Computed values

* GeSi4C5 (Imm2): GLLB-SC (remark: doubtful) hole mass (harmonic mean over directions) 0.634 m_e
* HfRb2IBr5 (I4mm): PBEsol hole mass (harmonic mean over directions) 0.832 m_e
* Cu2B2SSe3 (C2): WC hole mass (harmonic mean over directions) 0.342 m_e
* Cd4STe3 (I-42m): r²SCAN+D4+SOC hole mass (harmonic mean over directions) 0.200 m_e
* GaRbGeBr2Cl4 (C2): PBEsol hole mass (harmonic mean over directions) 3.546 m_e, highest zone-centre vibration of the computed cell 260.3 cm⁻¹
* MgHg2Zn2Te5 (Imm2): PBEsol+D3(BJ)+U hole mass (harmonic mean over directions) 0.157 m_e
* AuK2Rb2ICl2 (P2/m): r²SCAN+SOC hole mass (harmonic mean over directions) 1.699 m_e, energy of mixing from Rb4AuICl2 and K4AuICl2 in the P2/m structure 10.62 meV/atom
* AlInN2 (P3m1), +1.5% strain applied along the [0001] axis: PBEsol+D3(BJ) hole mass (harmonic mean over directions) 0.368 m_e
* Cd4Hg2TeSSe4 (Cm): HSE06 hole mass (harmonic mean over directions) 0.181 m_e, energy of mixing from HgCd2SSe2 and HgCd2TeSe2 in the P3m1 structure 1.376 meV/atom
* Al2RuTi (F-43m): PBEsol hole mass (harmonic mean over directions) 0.611 m_e, shear modulus (Hill average) 55.19 GPa, Young's modulus (Hill average) 149.6 GPa, elastic constant C11 192.9 GPa, elastic constant C12 161.8 GPa
* Zn2CsRbAs2 (P-3m1): PBEsol hole mass (harmonic mean over directions) 0.074 m_e, shear modulus (Hill average) 22.90 GPa, Young's modulus (Hill average) 55.98 GPa, elastic constant C11 90.84 GPa, elastic constant C12 27.16 GPa
* HgCaF4 (P4/mmm), (1,1) superlattice: PBEsol (remark: doubtful) hole mass (harmonic mean over directions) 4.734 m_e
* TaNaAs2 (I-42d): rSCAN hole mass (harmonic mean over directions) 0.633 m_e
* Cs2SeF2Br3Cl (Fmm2): rMS-RPBEl (remark: doubtful) hole mass (harmonic mean over directions) 2.887 m_e
* Sb2SSeTe (P21/m): r²SCAN+D3(BJ) hole mass (harmonic mean over directions) 0.161 m_e
* TiSiC2 (R3m): GLLB-SC (remark: doubtful) hole mass (harmonic mean over directions) 1.426 m_e